First-principles data

We ran r2SCAN ΔSCF on r2SCAN+rVV10 geometries on a surface O atom (bonded to H and 2 Hf, and to Al of the adsorbate; 0.1 Å above the adsorbate-free surface's top heavy atom) beside the adsorbed product of the step O-H* + AlMe2Cl → O-AlMeCl* + CH4 on hydroxylated (001) face of monoclinic-phase HfO2 bearing 7.6 bridging OH groups per square nanometer (coverage 0.95 per nm²) (remark: its lab check passed, but had no case like this; the product may have lower forms) and found that its binding energy E_b of the oxygen 1s level with respect to the vacuum level of the surface without adsorbates (calibrated to one measured line) is 537.37 eV, its XPS chemical shift of O 1s from the substrate component is 2.07 eV, its initial-state contribution to the O 1s core-level shift relative to the substrate peak is 0.87 eV and its ΔBE_final(O 1s) vs. substrate peak is 1.20 eV. We ran r2SCAN ΔSCF on r2SCAN+rVV10 geometries on a surface O atom (bonded to 2 Ga, and to Si of the adsorbate; level with the adsorbate-free surface's top heavy atom) beside reacted Si2H6 (split into H5Si2 (on O) and H (on Ga)) on adsorbate-free β-Ga2O3(010) (coverage 0.73 per nm²) (remark: its lab check passed, but had no case like this; the surface is metastable, as it has a lower form; other products may be lower) and found that its binding energy E_b of the oxygen 1s level with respect to the vacuum level of the surface without adsorbates (calibrated to one measured line) is 537.44 eV, its XPS chemical shift of O 1s from the substrate component is 1.10 eV, its initial-state contribution to the O 1s core-level shift relative to the substrate peak is 0.84 eV and its ΔBE_final(O 1s) vs. substrate peak is 0.26 eV.